Be2 Cu1 Ir1 in No. 225 by PBEsol => volume 10.1 Å³ per atom
NiAs-type niobium(II) sulfide by r²SCAN => spin polarisation of the current, negative for the minority spin 0.0 %, lowest plasma frequency of any direction 6.17 eV, highest plasma frequency of any direction 6.45 eV, resistivity times mean free path 7.9 10⁻¹⁶ Ω m², product of resistivity and mean free path along the best axis 7.6 10⁻¹⁶ Ω m², resistivity times mean free path, along the worst axis 8.5 10⁻¹⁶ Ω m²
Br1 O1 Tm1 in No. 166 by vdW-DF-cx => formation energy -3.06 eV per atom
Na3SbS3 in R3c by r2SCAN+rVV10 => magnetic moment 0.00 μB per atom
Y3GaC in Pm-3m by r2SCAN+rVV10 => magnetic moment 0.00 μB per atom
La3 Li5 in No. 123 by PBEsol with the coupling to phonons => Sommerfeld coefficient γ 27.16 mJ/(mol K²)
La2 N2 Ni1 in No. 139 by r²SCAN => magnetic moment 0.00 μB per atom
La3B2N3 in P2/m by r²SCAN => highest vibration at Γ, without the longitudinal shift 1192 cm⁻¹, lowest optical vibration 82 cm⁻¹, root-mean-square frequency of the vibrations 508 cm⁻¹